[r2SCAN] beta-silicon nitride (space group #176), La_Si, relaxed off-site La, interstitial–vacancy-like configuration, defect charge -1: d(La–N) for the 5th closest N atom among the neighbours of La and of its initial site = 3.97 Å, radial force constant for the 5th shortest La–N contact (counting N atoms neighbouring La or its unrelaxed site) = -0.6 eV/Å²
[r2SCAN] wurtzite AlN (space group P63mc), La on Al's site, neutral: La–N interatomic distance (3 closest N neighbours) = 2.26 Å, La–N stretching force constant for the 3 nearest N neighbors = 9.7 eV/Å², 4th shortest La–N interatomic distance = 2.32 Å, La–N stretching force constant for the 4th nearest N atom = 7.6 eV/Å²